Sc$_3$MgGa$_2$ [P$\bar{3}$m1, #164] | r2SCAN | plasma frequency: 2.70 eV | Fermi-surface rms average of v$_F$: 3.09 ×10⁵ m/s | product of resistivity and mean free path: 22.9 ×10⁻¹⁶ Ω m² | minimum plasma frequency: 2.67 eV | largest principal plasma frequency: 2.75 eV | product of resistivity and electron mean free path along the most favourable axis: 22.6 ×10⁻¹⁶ Ω m²
MoCrNi$_2$ [I4/mmm, #139] | r2SCAN | plasma frequency: 3.06 eV | Fermi-surface rms average of v$_F$: 2.32 ×10⁵ m/s | product of resistivity and mean free path: 14.1 ×10⁻¹⁶ Ω m² | minimum plasma frequency: 2.84 eV | largest principal plasma frequency: 3.16 eV | product of resistivity and electron mean free path along the most favourable axis: 13.6 ×10⁻¹⁶ Ω m²